Compound	Space group	Theory	Bulk modulus [GPa]
LaIr3Zn2	P6/mmm	r2SCAN meta-GGA	178
Nb₅Ru	Cmmm	r2SCAN meta-GGA	203
Hf₃Zn₃C	Fd-3m	r2SCAN meta-GGA	145
Y₅SiSe₅	C2/m	r²SCAN+rVV10	67
Sr₂RhPd₃In₄	P-4m2	r2SCAN meta-GGA	77
Ag₂Cr₂TiSe₆	P-31m	r2SCAN meta-GGA	64
Cr₃Al	Pm-3n	r2SCAN meta-GGA	88
La₂NiRh₄As₃	P-4m2	r2SCAN meta-GGA	146
CaNi₂Si₂	I4/mmm	r2SCAN meta-GGA	114
Y₂Au	Pnma	r2SCAN meta-GGA	67
Cr₅S₈	C2/m	r2SCAN meta-GGA	70
half-Heusler ZrRuSb	-	r2SCAN meta-GGA	148
ScHf₂ZrP₄	P2/m	r2SCAN meta-GGA	136
Ca₇Pd₂Au₂	Imm2	r2SCAN meta-GGA	40
CaPt₂O₄	P4₂/mmc	r2SCAN meta-GGA	93
MnFe₂Sb₂(PO₄)₆	R-3	r²SCAN+U	73
LaMg₂Si₂	P4/mmm	r2SCAN meta-GGA	69
DyCu₄In	F-43m	r2SCAN meta-GGA	118
LaPSe	Pnma	r²SCAN+rVV10	69
C₄H₁₂CaO₁₀	P-1	r²SCAN+rVV10	38
Ca₂RhGa₃	P6₃/mmc	r2SCAN meta-GGA	77
HgAl2S4	Fd-3m	r2SCAN meta-GGA	88
CaY₃Ga₂	Pmc2₁	r2SCAN meta-GGA	50
Ni₅Zn₂Sb	I4/mmm	r2SCAN meta-GGA	177